Q: What does r2SCAN meta-GGA give for PbV₁₂As₃ (#202) (at the lattice parameters of V₁₂GeAs₃)?
A: The average nearest-neighbor distance is 2.383 Å and the mean Pb-site bond distance (CN = 12) is 2.717 Å.